Q: What does SCAN+rVV10 give for a neutral P-on-Al antisite (site 2 of 2) in InAl4P2As3 (space group I-4m2) (30-atom cell, from the pure elements) (remark: doubtful: it includes the strain energy of another functional's geometry)?
A: The ΔE_f is 3.28 eV.

Task: estimate the PET-OMat-S (machine-learned potential) result for a neutral Ni vacancy defect (4-fold site) in Ni₂HfGe₂ (space group P4/nmm) (40 atoms per supercell, pure elements as reference).
Answer: ΔE_f 0.83 eV

Task: estimate the PBEsol result for neutral Cu on the Sn site (5-fold site) in Au₂CuSn₄ (space group C2/m) (28 atoms per supercell, pure elements as reference).
Answer: ΔE_f 1.31 eV

Q: What does LDA give for neutral Sc on the Au site (4-fold site) in SrMg₂ScAu₄ (space group R3̄m) (32 atoms per supercell, pure elements as reference) (remark: doubtful: it includes the strain energy of another functional's geometry)?
A: The ΔE_f is 2.04 eV.

Task: estimate the PBEsol result for a neutral Al vacancy defect (4-fold site) in θ-aluminum oxide (30-atom host supercell, O-rich regime).
Answer: ΔE_f 4.66 eV

Task: estimate the r²SCAN result for a neutral H vacancy defect in CsNa₂H₂F (space group Immm) (30 atoms per supercell, pure elements as reference).
Answer: ΔE_f 1.17 eV

Task: estimate the PBEsol result for neutral Ga on the Sb site in Ga₂AlPSb₂ (space group I4̄m2) (30 atoms per supercell, pure elements as reference).
Answer: ΔE_f 1.48 eV

Q: What does SCAN give for a neutral P-on-Al antisite (3-fold site) in Al2B2P3Sb (space group R3m) (32-atom cell, from the pure elements) (remark: doubtful: it includes the strain energy of another functional's geometry)?
A: The ΔE_f is 2.77 eV.

Q: What does SevenNet-l3i5 (machine-learned potential) give for neutral Nb on the Ta site in Ta₂Nb₅ (space group C2/m) (28-atom host supercell, Nb-rich regime)?
A: The ΔE_f is 0.00 eV.

Task: estimate the MACE-MPA-0 (machine-learned potential) result for neutral interstitial Y in Y₃Zn₂Al₃ (space group Cmcm) (48 atoms per supercell, pure elements as reference).
Answer: ΔE_f 1.64 eV

Task: estimate the r²SCAN result for neutral Sb on the Ga site (next to 2 As and 2 Sb) in ordered In₀.₅Ga₀.₅As₀.₇₅Sb₀.₂₅ (space group Pmm2) (32 atoms per supercell, pure elements as reference).
Answer: ΔE_f 1.73 eV

Task: estimate the HSE06 result for a neutral P vacancy defect (site 4 of 5) in a sheet of AsP₅ (30-atom host supercell, As-rich regime).
Answer: ΔE_f 1.88 eV

Task: estimate the mBEEF result for a neutral Ca vacancy defect in Ca₂RhPd₃Ge₄ (space group P4̄m2) (40 atoms per supercell, pure elements as reference) (remark: doubtful: it includes the strain energy of another functional's geometry).
Answer: ΔE_f 3.15 eV

Task: estimate the LDA result for a neutral As vacancy defect in ordered In₀.₇₅Al₀.₂₅As₀.₅Sb₀.₅ (space group Fmm2) (32 atoms per supercell, pure elements as reference) (remark: doubtful: it includes the strain energy of another functional's geometry).
Answer: ΔE_f 2.73 eV

Q: What does HSE06 give for neutral La on the Pd site in La₂PdAs₂ (space group P6₃/mmc) (30 atoms per supercell, pure elements as reference) (remark: doubtful: it includes the strain energy of another functional's geometry)?
A: The ΔE_f is 2.96 eV.

Q: What does r2SCAN+SOC give for neutral interstitial B in ScNbB₃ (space group Cmcm) (50 atoms per supercell, pure elements as reference) (remark: doubtful: it includes the strain energy of another functional's geometry)?
A: The ΔE_f is 2.39 eV.

Q: What does HSE06 give for neutral Nb on the Rh site in NbRhSi (space group Pnma) (24 atoms per supercell, pure elements as reference) (remark: doubtful: it includes the strain energy of another functional's geometry)?
A: The ΔE_f is 2.36 eV.

Task: estimate the SOGGA result for a neutral Cd vacancy (site 1 of 4) in Cd4Zn3SeTe6 (space group R3m) (42-atom cell, from the pure elements) (remark: doubtful: it includes the strain energy of another functional's geometry).
Answer: ΔE_f 2.37 eV

Task: estimate the PBEsol result for neutral Sn on the Te site (site 1 of 4) in Pb₂SnSeTe₂ (space group P1) (24 atoms per supercell, pure elements as reference).
Answer: ΔE_f 1.50 eV

Q: What does HSE06 give for a neutral La-on-Ba antisite in BaLa2Se3 (space group P-3m1) (24-atom cell, from the pure elements) (remark: doubtful: it includes the strain energy of another functional's geometry)?
A: The ΔE_f is 0.51 eV.

Task: estimate the r2SCAN+D4+SOC result for neutral Te on the Zn site in K₂ZnTe₂ (space group C2/c) (30 atoms per supercell, pure elements as reference) (remark: doubtful: it includes the strain energy of another functional's geometry).
Answer: ΔE_f 2.23 eV

Q: What does r2SCAN+SOC give for a neutral Au-on-Cu antisite in AuCu2Zn (space group P4/mmm) (32-atom cell, from the pure elements)?
A: The ΔE_f is 0.08 eV.

Task: estimate the PET-OMat-S (machine-learned potential) result for a neutral In vacancy (site 2 of 2) in In5Ga3Te8 (space group I4/mmm) (32-atom cell, from the pure elements).
Answer: ΔE_f 0.81 eV

Task: estimate the SCAN result for neutral Ti on the Ag site in TiAgAl₂ (space group P4/mmm) (32 atoms per supercell, pure elements as reference) (remark: doubtful: it includes the strain energy of another functional's geometry).
Answer: ΔE_f 0.07 eV